Simulation summary

Q: What does DFT (PBEsol) give for the (01-12) surface of rhombohedral Li2MgNi2 (R-3m, rhombohedral) (non-spin-polarized) (remark: perhaps lowered by a distortion)?
A: The surface energy per unit area is 0.71 J m⁻².

Task: estimate the DFT (PBEsol) result for the (102) surface of tetragonal Sc5Hf2Ta3Os10 (I4/mmm, tetragonal).
Answer: surface energy per unit area 3.08 J m⁻²